Computed values

Q: What does ωB97M-V/SMD//B3LYP-D4 with 12 explicit outer waters give for aqueous [Pt(SO4)2(H2O)2]²⁻ (square planar, singlet, ligand bound by 2 sulfuryl O; ligand, in any protonation state: sulfate)?
A: The Σq_IAO(outer H2O) is -0.26 e.

Q: What does ωB97M-V/SMD//B3LYP-D4 with 12 explicit outer waters give for [Zr(C5H8NO2)(OH)3(H2O)](aq) (octahedral, singlet, ligand bound by 1 amine N and 1 carboxyl O; ligand, in any protonation state: L-prolinate)?
A: The Σq_IAO(outer H2O) is 0.03 e.

Q: What does ωB97M-V/SMD//B3LYP-D4 with 12 explicit outer waters give for [CeF3(OH)(H2O)3](aq) (pentagonal bipyramidal, singlet)?
A: The Σq_IAO(outer H2O) is 0.20 e.